Simulation summary

- cotunnite HfO2 (space group Pnma), Sn substituting for Hf, 1 in 8: optB86b-vdW (remark: doubtful: it includes the strain energy of another functional's geometry) substitution energy E<sub>sub</sub> 6.31 eV
- cubic CaIn<sub>5</sub>O<sub>8</sub> (space group F-43m), Sn-on-In substitution (Sn<sub>In</sub>) (4-fold site), site fraction 1/20: hybrid DFT (HSE06) (remark: doubtful) substitution energy E<sub>sub</sub> 0.35 eV
- tetragonal AgGaS<sub>2</sub>, Nb-on-Ag substitution (Nb<sub>Ag</sub>), site fraction 1/8: DFT (r2SCAN) (remark: doubtful) substitution energy E<sub>sub</sub> 2.14 eV
- Mo3NiB3 (space group Cmcm), Ta substituting for Mo (15-fold site), 1 in 18: DFT-PBEsol substitution energy E<sub>sub</sub> -0.65 eV
- tetragonal WGe<sub>2</sub> (space group I4/mmm), Ag-on-W substitution (Ag<sub>W</sub>), site fraction 1/9: hybrid DFT (HSE06) (remark: doubtful: it includes the strain energy of another functional's geometry) substitution energy E<sub>sub</sub> 2.41 eV
- BaSc2Pt2 (space group I4/mmm), Mg substituting for Sc, 1 in 10: hybrid DFT (HSE06) (remark: doubtful: it includes the strain energy of another functional's geometry) substitution energy E<sub>sub</sub> 0.19 eV
- tetragonal BaLaO (space group P4/nmm), Gd-on-La substitution (Gd<sub>La</sub>), site fraction 1/8: DFT (r2SCAN) (remark: doubtful: the cell isn't fully relaxed) substitution energy E<sub>sub</sub> -1.01 eV
- cubic YB<sub>6</sub> (space group Pm-3m), Re-on-Y substitution (Re<sub>Y</sub>), site fraction 1/8: DFT-PBEsol substitution energy E<sub>sub</sub> 6.18 eV
- orthorhombic Ti<sub>3</sub>TaMo<sub>8</sub> (space group Immm), Pb-on-Mo substitution (Pb<sub>Mo</sub>) (next to 9 Mo, 2 Ta and 3 Ti), site fraction 1/24: DFT-PBEsol substitution energy E<sub>sub</sub> 2.22 eV
- rhombohedral Mg<sub>5</sub>ZnO<sub>6</sub> (space group R32), N-on-O substitution (N<sub>O</sub>) (site 1 of 3), site fraction 1/24: DFT (r2SCAN) substitution energy E<sub>sub</sub> 5.97 eV
- monoclinic CuAuF<sub>5</sub> (space group C2/c), Cr-on-Cu substitution (Cr<sub>Cu</sub>), site fraction 1/4: r2SCAN+rVV10 substitution energy E<sub>sub</sub> -4.24 eV
- MnAl12 (space group Im-3), Co substituting for Mn, 1 in 4: DFT-PBEsol substitution energy E<sub>sub</sub> 0.12 eV
- BaPd2Al (space group R-3m), Zn substituting for Al, 1 in 8: PET-OMat-S (machine-learned potential) substitution energy E<sub>sub</sub> 0.52 eV
- CaLaRu2Sn2 (space group P4mm), Bi substituting for Sn (site 2 of 2), 1 in 8: hybrid DFT (HSE06) (remark: doubtful: it includes the strain energy of another functional's geometry) substitution energy E<sub>sub</sub> 0.26 eV
- tetragonal Mg<sub>2</sub>ZrFeRh<sub>4</sub> (space group P4/mmm), Li-on-Mg substitution (Li<sub>Mg</sub>) (site 1 of 2), site fraction 1/8: r2SCAN+rVV10 (remark: doubtful: it includes the strain energy of another functional's geometry) substitution energy E<sub>sub</sub> 0.82 eV
- tetragonal Cs<sub>2</sub>PdHgBr<sub>6</sub> (space group I4/mmm), Cl-on-Br substitution (Cl<sub>Br</sub>) (next to 1 Pd), site fraction 1/24: DFT-PBEsol substitution energy E<sub>sub</sub> -0.18 eV
- cubic CuBC<sub>4</sub>N<sub>4</sub> (space group P-43m), Re-on-Cu substitution (Re<sub>Cu</sub>), site fraction 1/4: DFT-PBEsol substitution energy E<sub>sub</sub> 3.78 eV
- trigonal NbB<sub>2</sub> (space group P-3m1), Se-on-B substitution (Se<sub>B</sub>), site fraction 1/36: MACE-MPA-0 (machine-learned potential) substitution energy E<sub>sub</sub> 4.29 eV
- orthorhombic Rb<sub>2</sub>GeAs<sub>2</sub> (space group Ibam), S-on-As substitution (S<sub>As</sub>), site fraction 1/12: PET-OMat-S (machine-learned potential) (remark: doubtful: this method may have relaxed the cell to another structure than the given one) substitution energy E<sub>sub</sub> -0.77 eV
- rhombohedral Ba<sub>2</sub>PtCu (space group R3m), K-on-Ba substitution (K<sub>Ba</sub>) (site 1 of 2), site fraction 1/14: hybrid DFT (HSE06) substitution energy E<sub>sub</sub> 0.93 eV
- tetragonal MnPd<sub>14</sub>Cu (space group P4/mmm), Zn-on-Pd substitution (Zn<sub>Pd</sub>) (site 4 of 5), site fraction 1/28: r2SCAN+rVV10 substitution energy E<sub>sub</sub> -1.13 eV
- B8 AlAs, O-on-As substitution (O<sub>As</sub>), site fraction 1/18: r2SCAN+rVV10 substitution energy E<sub>sub</sub> -2.99 eV
- orthorhombic Ba<sub>2</sub>Au<sub>5</sub>As<sub>3</sub> (space group C222), Zn-on-Au substitution (Zn<sub>Au</sub>) (site 4 of 4), site fraction 1/15: hybrid DFT (HSE06) (remark: doubtful: it includes the strain energy of another functional's geometry) substitution energy E<sub>sub</sub> -0.01 eV
- monoclinic TiSn<sub>3</sub>SSe<sub>7</sub> (space group Pm), Te-on-Se substitution (Te<sub>Se</sub>) (site 3 of 7), site fraction 1/14: N12 (remark: doubtful: it includes the strain energy of another functional's geometry) substitution energy E<sub>sub</sub> 0.49 eV
- Nb<sub>2</sub>TiSe<sub>6</sub>, As-on-Se substitution (As<sub>Se</sub>) (next to 1 Nb and 2 Ti) in a sheet, site fraction 1/18: PET-MAD-S 1.6 (machine-learned potential) substitution energy E<sub>sub</sub> 1.36 eV
- rhombohedral ZrP (space group R3m), S-on-P substitution (S<sub>P</sub>) (site 2 of 2), site fraction 1/14: DFT-PBEsol substitution energy E<sub>sub</sub> -0.40 eV
- L12 AuCu3 (space group Pm-3m), Al substituting for Cu, 1 in 24: SevenNet-l3i5 (machine-learned potential) substitution energy E<sub>sub</sub> -0.81 eV
- chalcopyrite CuInSe2 (space group I-42d), Sb substituting for Se, 1 in 16: DFT-PBEsol substitution energy E<sub>sub</sub> 1.33 eV
- AuK₂Br₄ (space group No. 123), Rb replacing K, 1 in 8: hybrid DFT (HSE06) substitution energy E<sub>sub</sub> -0.05 eV
- hexagonal Nb<sub>3</sub>MoN<sub>4</sub> (space group P-6m2), C-on-N substitution (C<sub>N</sub>) (next to 6 Nb), site fraction 1/16: hybrid DFT (HSE06) substitution energy E<sub>sub</sub> 0.93 eV
- tetragonal CaY<sub>2</sub>Cu (space group P4/mmm), Zn-on-Cu substitution (Zn<sub>Cu</sub>), site fraction 1/8: DFT (LDA) (remark: doubtful: it includes the strain energy of another functional's geometry) substitution energy E<sub>sub</sub> -0.26 eV
- cubic NaLaOsH<sub>6</sub> (space group F-43m), Ba-on-Na substitution (Ba<sub>Na</sub>), site fraction 1/8: r2SCAN+D3(BJ) (remark: doubtful) substitution energy E<sub>sub</sub> 1.00 eV